Computed values

Within r²SCAN+U shifted to the HSE06 gap, MnMoF₆ (#148) is found to have a refractive index at 589 nm (E ⊥ c) of 1.63 and a refractive index at 589 nm for light polarized along c of 1.66. Within r²SCAN+rVV10 shifted to the HSE06 gap, NaTl₂InBr₄ (#10) is found to have a refractive index at 589 nm at 22° to the c axis of 2.42, a real part of the refractive index for E ∥ b at 589 nm of 2.43 and a refractive index for 589 nm light polarised at an angle of 41° to the a-axis of 2.45. Within r²SCAN shifted to the HSE06 gap + SOC, Cs₃BiPa₂O₉ (#164) is found to have a refractive index at 589 nm (E ⊥ c) of 2.40 and a refractive index at 589 nm for light polarized along c of 2.38. Within r²SCAN shifted to the HSE06 gap, CePtH₅ (#44) is found to have a refractive index along the a axis at 589 nm of 3.05, a real part of the refractive index for E ∥ b at 589 nm of 2.43 and a refractive index at 589 nm for light polarized along c of 2.50. Ca₂YNpN₄ (#10) was studied in r²SCAN shifted to the HSE06 gap, where its refractive index at 589 nm at 30° to the c axis equals 2.62, its refractive index for 589 nm light polarised at an angle of 12° to the a-axis equals 2.90 and its real part of the refractive index for E ∥ b at 589 nm equals 3.03. RbAg₂Hg₂F₇ (#71) was studied in r²SCAN shifted to the HSE06 gap, where its refractive index along the a axis at 589 nm equals 1.83, its real part of the refractive index for E ∥ b at 589 nm equals 1.77 and its refractive index at 589 nm for light polarized along c equals 1.75. KTlMnF₆ (#163) was studied in r²SCAN+U shifted to the HSE06 gap, where its refractive index at 589 nm (E ⊥ c) equals 1.52 and its refractive index at 589 nm for light polarized along c equals 1.46. Within r²SCAN+rVV10 shifted to the HSE06 gap, Li₂USn₃Se₆ (#12) is found to have a real part of the refractive index for E ∥ b at 589 nm of 3.41, a refractive index for 589 nm light polarised at an angle of 28° to the a-axis of 3.54 and a refractive index at 589 nm at 46° to the c axis of 3.70. Within r²SCAN shifted to the HSE06 gap, Li₃NdHo₂Se₆ (#12) is found to have a refractive index at 589 nm normal to the ab plane of 2.55, a refractive index along the a axis at 589 nm of 2.70 and a real part of the refractive index for E ∥ b at 589 nm of 2.70. CsSeH (cesium hydrogen selenide) (#11) was studied in r²SCAN+rVV10 shifted to the HSE06 gap, where its refractive index at 589 nm for light polarized along c equals 1.89, its real part of the refractive index for E ∥ b at 589 nm equals 1.89 and its refractive index along the a axis at 589 nm equals 2.00. Cu₆OF₁₁ (#1) was studied in r²SCAN shifted to the HSE06 gap, where its RI at 589 nm (vibration direction 50° from b) equals 2.25, its refractive index at 589 nm at 39° to the c axis equals 2.57 and its refractive index for 589 nm light polarised at an angle of 44° to the a-axis equals 2.91. Within r²SCAN shifted to the HSE06 gap, Cs₃PbZn₂F₉ (#164) is found to have a refractive index at 589 nm (E ⊥ c) of 1.66 and a refractive index at 589 nm for light polarized along c of 1.67. Within r²SCAN+U shifted to the HSE06 gap, LiMn(PO₄)(OH) (lithium manganese hydroxyphosphate) (#2) is found to have a RI at 589 nm (vibration direction 31° from b) of 1.72, a refractive index at 589 nm at 6° to the c axis of 1.87 and a refractive index for 589 nm light polarised at an angle of 52° to the a-axis of 1.98. Li₂RuTeO₆ (#34) was studied in r²SCAN shifted to the HSE06 gap, where its refractive index along the a axis at 589 nm equals 2.11, its real part of the refractive index for E ∥ b at 589 nm equals 3.06 and its refractive index at 589 nm for light polarized along c equals 2.63. Within r²SCAN+U+rVV10 shifted to the HSE06 gap, SrMnSnBr₆ (#163) is found to have a refractive index at 589 nm (E ⊥ c) of 2.16 and a refractive index at 589 nm for light polarized along c of 2.12. Cs₂MoS₄ (cesium tetrathiomolybdate) (#62) was studied in r²SCAN+rVV10 shifted to the HSE06 gap, where its refractive index along the a axis at 589 nm equals 2.48, its real part of the refractive index for E ∥ b at 589 nm equals 2.52 and its refractive index at 589 nm for light polarized along c equals 2.52. CsAcVS₄ (#11) was studied in r²SCAN+rVV10 shifted to the HSE06 gap, where its RI at 589 nm (vibration direction 9° from b) equals 2.19, its refractive index at 589 nm approximately along c* equals 2.23 and its refractive index for 589 nm light polarised at an angle of 3° to the a-axis equals 2.95. Na₄Mn₂O₅ (#70) was studied in r²SCAN+U shifted to the HSE06 gap, where its refractive index along the a axis at 589 nm equals 2.05, its real part of the refractive index for E ∥ b at 589 nm equals 1.87 and its refractive index at 589 nm for light polarized along c equals 1.85. Na2PbRhF8 (P2/m) was studied in r²SCAN shifted to the HSE06 gap, where its refractive index at 589 nm at 14° to the c axis equals 1.49, its real part of the refractive index for E ∥ b at 589 nm equals 1.51 and its refractive index for 589 nm light polarised at an angle of 17° to the a-axis equals 1.61. Within r²SCAN+rVV10 shifted to the HSE06 gap, MgInAlSe₄ (#82) is found to have a refractive index at 589 nm (E ⊥ c) of 2.48 and a refractive index at 589 nm for light polarized along c of 2.50. Na₆UO₆ (#148) was studied in r²SCAN shifted to the HSE06 gap, where its refractive index at 589 nm (E ⊥ c) equals 1.75 and its refractive index at 589 nm for light polarized along c equals 1.77. Within r²SCAN+rVV10 shifted to the HSE06 gap, C₂₈H₃₂ClCuN₈S₄ (#82) is found to have a refractive index at 589 nm (E ⊥ c) of 1.82 and a refractive index at 589 nm for light polarized along c of 1.88. Within r²SCAN+U shifted to the HSE06 gap, La₂FeGeO₆ (#2) is found to have a refractive index at 589 nm at 25° to the c axis of 2.12, a RI at 589 nm (vibration direction 57° from b) of 2.15 and a RI at 589 nm (vibration direction 60° from b) of 2.17. YBiCl₆ (#5) was studied in r²SCAN shifted to the HSE06 gap + SOC, where its refractive index at 589 nm normal to the ab plane equals 1.95, its refractive index along the a axis at 589 nm equals 2.03 and its real part of the refractive index for E ∥ b at 589 nm equals 2.03. Within r²SCAN+rVV10 shifted to the HSE06 gap, AlH₅ (#10) is found to have a refractive index at 589 nm at 6° to the c axis of 1.61, a real part of the refractive index for E ∥ b at 589 nm of 1.74 and a refractive index nearly perpendicular to (100) at a wavelength of 589 nm of 1.81. Be₃N₂ (beryllium nitride) (#194) was studied in r²SCAN shifted to the HSE06 gap, where its refractive index at 589 nm (E ⊥ c) equals 2.03 and its refractive index at 589 nm for light polarized along c equals 2.20. Ra₂UTiO₆ (#139) was studied in r²SCAN+U shifted to the HSE06 gap, where its refractive index at 589 nm (E ⊥ c) equals 2.35 and its refractive index at 589 nm for light polarized along c equals 2.16. Within r²SCAN+rVV10 shifted to the HSE06 gap, LiBa2LaTe4 (P2/m) is found to have a refractive index for 589 nm light polarised at an angle of 44° to the a-axis of 2.84, a real part of the refractive index for E ∥ b at 589 nm of 2.86 and a refractive index at 589 nm at 25° to the c axis of 2.95. Within r²SCAN+rVV10 shifted to the HSE06 gap, CsNa₂CuBr₄ (#63) is found to have a refractive index along the a axis at 589 nm of 1.79, a real part of the refractive index for E ∥ b at 589 nm of 1.77 and a refractive index at 589 nm for light polarized along c of 1.77. Li2CdZrSe4 (P2/m) was studied in r²SCAN shifted to the HSE06 gap, where its refractive index for 589 nm light polarised at an angle of 30° to the a-axis equals 3.05, its real part of the refractive index for E ∥ b at 589 nm equals 3.41 and its refractive index at 589 nm at 10° to the c axis equals 3.68. Within r²SCAN+rVV10 shifted to the HSE06 gap, AlSiTe₃ (#162) is found to have a refractive index at 589 nm (E ⊥ c) of 4.07 and a refractive index at 589 nm for light polarized along c of 3.24. Within r²SCAN+rVV10 shifted to the HSE06 gap, Ca₄Sb₃ (#55) is found to have a refractive index along the a axis at 589 nm of 4.13, a real part of the refractive index for E ∥ b at 589 nm of 4.43 and a refractive index at 589 nm for light polarized along c of 4.37.